DFT results

Within B2GP-PLYP-D3(BJ)//ωB97X-D3(BJ), e + AuBr → Au+ + Br- + e (ion-pair production, gas phase) (remark: not checked against measurements) is found to have a thermochemical threshold energy at 0 K of 8.55 eV.